Calculated properties

Within HSE06 on r²SCAN geometries, an O atom (bonded to 3 In and 1 Zn at 1.96 to 2.30 Å) in InGaZnO₄ (amorphous, low density, 5.53 g/cm³) (quenched, defect-free, sample ID 1) (remark: such values missed their lab check; a learned potential made the glass) is found to have a ¹⁷O NMR quadrupolar coupling parameter C_Q of 3.35 MHz.
An O atom (bonded to 1 In, 1 Ga and 1 Zn; 2.71 Å from the defect) at interstitial H (charge +1; as a hydroxyl; nearest metals Zn at 2.5 Å, In at 2.5 Å, Zn at 2.8 Å, In at 2.8 Å and Zn at 2.8 Å) in a-InGaZnO (In:Ga:Zn = 1:3:6) was studied in r2SCAN meta-GGA (remark: such values missed their lab check; a learned potential made the glass), where its ¹⁷O NMR quadrupolar coupling parameter C_Q equals 4.39 MHz and its asymmetry parameter η of the electric field gradient tensor equals 0.33.
Within LAK on r²SCAN geometries, an O atom (bonded to 4 In; 3.26 Å from the defect) (the lower in coupling of 2 such) at an O vacancy (charge +2; the missing O was bonded to 4 In; nearest metals In at 2.2 Å, In at 2.5 Å, In at 2.9 Å, In at 3.0 Å and In at 3.6 Å) in non-crystalline In₂O₃ (remark: such values missed their lab check; a learned potential made the glass) is found to have a ¹⁷O NMR quadrupolar coupling parameter C_Q of -2.78 MHz.
An O atom (bonded to 1 In and 2 Zn; to 1 In and 3 Zn without the defect; 3.56 Å from the defect) at an O vacancy (charge +2; the missing O was bonded to 2 In and 1 Ga; nearest metals In at 2.2 Å, Ga at 2.9 Å, Zn at 3.2 Å, In at 3.4 Å and Ga at 3.8 Å) in a-InGaZnO (In:Ga:Zn = 2:1:1) was studied in HSE06 on r²SCAN geometries (remark: such values missed their lab check; a learned potential made the glass), where its ¹⁷O NMR quadrupolar coupling parameter C_Q equals -3.71 MHz.
Within r²SCAN with semicore states, an O atom (bonded to 1 In and 3 Zn at 1.99 to 2.11 Å) in a-InGaZnO (In:Ga:Zn = 5:1:6) (quenched, defect-free, sample ID 4) (remark: such values missed their lab check; a learned potential made the glass) is found to have a ¹⁷O NMR quadrupolar coupling parameter C_Q of -2.45 MHz.
An O atom (bonded to 1 In, 1 Ga and 2 Zn at 1.82 to 2.26 Å) in a-InGaZnO (In:Ga:Zn = 4:2:3) (quenched, defect-free, sample ID 6) was studied in r²SCAN with semicore states (remark: such values missed their lab check; a learned potential made the glass), where its ¹⁷O NMR quadrupolar coupling parameter C_Q equals 1.89 MHz.
Within r2SCAN meta-GGA, an O atom (bonded to 3 In and 1 Zn; 2.58 Å from the defect) at interstitial H (charge -1; as H on metal; nearest metals In at 1.8 Å, Zn at 2.1 Å, In at 2.6 Å, Zn at 2.8 Å and In at 3.0 Å) in a-InGaZnO (In:Ga:Zn = 4:1:1) (remark: such values missed their lab check; a learned potential made the glass; usually not the lowest form at this charge) is found to have a ¹⁷O NMR quadrupolar coupling parameter C_Q of 2.29 MHz and an asymmetry parameter η of the electric field gradient tensor of 0.88.
An O atom (bonded to 3 Ga; 3.53 Å from the defect) at an O vacancy (charge 0; the missing O was bonded to 2 Ga; nearest metals Ga at 1.3 Å, Ga at 1.6 Å, Ga at 3.0 Å, Ga at 3.5 Å and Ga at 3.7 Å) in non-crystalline Ga₂O₃ was studied in HSE06 on r²SCAN geometries (remark: such values missed their lab check; a learned potential made the glass; includes a lasting rearrangement of the glass), where its ¹⁷O NMR quadrupolar coupling parameter C_Q equals 5.60 MHz.
An O atom (bonded to 3 In and 1 Ga; 3.88 Å from the defect) at interstitial H (charge +1; as a hydroxyl; nearest metals In at 2.4 Å, In at 2.6 Å, In at 2.7 Å, In at 2.7 Å and Ga at 2.9 Å) in amorphous indium-gallium oxide (2:1 In:Ga) was studied in LAK on r²SCAN geometries (remark: such values missed their lab check; a learned potential made the glass; the sign means little, as η is near 1), where its ¹⁷O NMR quadrupolar coupling parameter C_Q equals -1.33 MHz.
An O atom (bonded to 4 Zn; 3.14 Å from the defect) at interstitial H (charge -1; as a hydroxyl; nearest metals Zn at 2.3 Å, Zn at 2.4 Å, Zn at 2.5 Å, Zn at 2.7 Å and Zn at 2.9 Å) in amorphous indium-zinc oxide (1:3 In:Zn) was studied in HSE06 on r²SCAN geometries (remark: such values missed their lab check; a learned potential made the glass; it may ionize in a larger cell; metals trap two of the electrons, and in HSE06 such forms are almost never as stable as charge +1; includes a lasting rearrangement of the glass), where its ¹⁷O NMR quadrupolar coupling parameter C_Q equals -3.30 MHz.
Within HSE06 on r²SCAN geometries, an O atom (bonded to 2 In and 2 Zn; 3.47 Å from the defect) at interstitial H (charge -1; as H on metal; nearest metals In at 1.9 Å, In at 1.9 Å, In at 3.1 Å, Zn at 3.1 Å and Zn at 3.2 Å) in amorphous indium-zinc oxide (1:2 In:Zn) (remark: such values missed their lab check; a learned potential made the glass; usually not the lowest form at this charge) is found to have a ¹⁷O NMR quadrupolar coupling parameter C_Q of -1.25 MHz.
An O atom (bonded to 1 In and 2 Ga; 2.62 Å from the defect) at interstitial H (charge +1; as a hydroxyl; nearest metals Ga at 2.4 Å, Zn at 2.5 Å, Ga at 2.5 Å, Ga at 2.8 Å and In at 2.9 Å) in a-InGaZnO (In:Ga:Zn = 2:2:1) was studied in r2SCAN meta-GGA (remark: such values missed their lab check; a learned potential made the glass; includes a lasting rearrangement of the glass), where its ¹⁷O NMR quadrupolar coupling parameter C_Q equals 5.04 MHz and its asymmetry parameter η of the electric field gradient tensor equals 0.07.
An O atom (bonded to 3 In; to 3 In and 1 Zn without the defect; 2.82 Å from the defect) at interstitial H (charge -1; as H on metal; nearest metals In at 1.8 Å, In at 2.1 Å, Zn at 2.6 Å, Ga at 3.1 Å and In at 3.2 Å) in a-InGaZnO (In:Ga:Zn = 3:1:2) was studied in LAK on r²SCAN geometries (remark: such values missed their lab check; a learned potential made the glass; usually not the lowest form at this charge), where its ¹⁷O NMR quadrupolar coupling parameter C_Q equals 4.45 MHz.
Within LAK on r²SCAN geometries, an O atom (bonded to 1 In, 1 Ga and 2 Zn at 1.89 to 2.24 Å) in a-InGaZnO (In:Ga:Zn = 1:3:2) (quenched, defect-free, sample ID 3) (remark: such values missed their lab check; a learned potential made the glass) is found to have a ¹⁷O NMR quadrupolar coupling parameter C_Q of -2.28 MHz.
Within LAK on r²SCAN geometries, an O atom (bonded to 2 In and 1 Zn; 3.55 Å from the defect) at an O vacancy holding one H (charge -1; as H on metal; the missing O was bonded to 3 In and 1 Ga; nearest metals Ga at 1.6 Å, In at 2.2 Å, In at 2.4 Å, In at 2.5 Å and Ga at 3.4 Å) in a-InGaZnO (In:Ga:Zn = 2:1:2) (remark: such values missed their lab check; a learned potential made the glass; the structure isn't a minimum in HSE06; it may ionize in a larger cell; metals trap two of the electrons, and in HSE06 such forms are almost never as stable as charge +1) is found to have a ¹⁷O NMR quadrupolar coupling parameter C_Q of 4.73 MHz.
Within HSE06 on r²SCAN geometries, an O atom (neighbours Zn at 1.83 Å (which has 3 O), Ga at 1.88 Å (5 O), Zn at 2.15 Å (5 O), In at 2.33 Å (6 O); 2.44 Å from the defect) at an O vacancy holding one H (charge -1; as H on metal; the missing O was bonded to 1 Ga and 3 Zn; nearest metals Zn at 1.7 Å, Zn at 1.8 Å, Zn at 2.3 Å, Ga at 2.8 Å and In at 3.5 Å) in amorphous In-Ga-Zn oxide (In:Ga:Zn = 1:2:1) (remark: such values missed their lab check; a learned potential made the glass; metals trap two of the electrons, and in HSE06 such forms are almost never as stable as charge +1) is found to have a ¹⁷O NMR quadrupolar coupling parameter C_Q of -3.56 MHz and an asymmetry parameter η of the electric field gradient tensor of 0.57.